Task: estimate the PBEsol result for AgMn2InTe4 (I-42m) (-0.75% biaxial strain in the (001) plane).
Answer: magnetic moment 0.0 μ_B/atom

Q: What does PBEsol+SOC give for Hf2VS2Se4 (P3m1) (on the lattice of Hf2ZrS2Se4)?
A: The magnetic moment is 0.1 μ_B/atom.

Q: What does PBEsol give for ScCu2O4 (I41/a)?
A: The magnetic moment is 0.1 μ_B/atom.

Task: estimate the LDA result for Re2CoGa (F-43m) (on the lattice of Mn2CoGa).
Answer: magnetic moment 0.4 μ_B/atom

Q: What does vdW-DF-cx give for PtPdNi4 (F-43m) (on the lattice of MnPdNi4)?
A: The magnetic moment is 0.5 μ_B/atom.

Task: estimate the optB88-vdW result for MnFe5 (F-43m) (at 5 GPa).
Answer: magnetic moment 2.3 μ_B/atom

Q: What does HSE06 give for ZrCo3B (Pm-3m) (on the lattice of ZrRh3B)?
A: The magnetic moment is 0.9 μ_B/atom.

Task: estimate the r2SCAN result for Ta3Co2In3 (P-62m).
Answer: magnetic moment 0.3 μ_B/atom

Task: estimate the PBEsol+SOC result for Ba3CoO6 (C2/m).
Answer: magnetic moment 0.3 μ_B/atom

Task: estimate the HSE06 result for Ti4WCo5 (P4/mmm) (remark: doubtful).
Answer: magnetic moment 0.6 μ_B/atom

Task: estimate the r2SCAN result for MnFe2Ga3 (Cmmm).
Answer: magnetic moment 0.0 μ_B/atom

Task: estimate the BEEF-vdW result for Pt2Rh3Au4 (Fmm2).
Answer: magnetic moment 0.3 μ_B/atom

Task: estimate the LDA result for Fe3GaAl2 (P4/mmm) (-2.4% biaxial strain in the (001) plane).
Answer: magnetic moment 0.0 μ_B/atom

Q: What does r2SCAN-L give for Cr2MoFe (Fm-3m) (on the lattice of V2MoFe)?
A: The magnetic moment is 0.6 μ_B/atom.

Q: What does r2SCAN give for TlCoCl3 (P63/mmc)?
A: The magnetic moment is 0.6 μ_B/atom.

Q: What does HISS give for WHfTiO6 (P312)?
A: The magnetic moment is 0.2 μ_B/atom.